r²SCAN+rVV10 run on TlPaS3 (space group #62) finished: formation energy = -1.4 eV per atom
r²SCAN run on Li3MnFe4O8 (space group #111) finished: formation energy = -1.8 eV per atom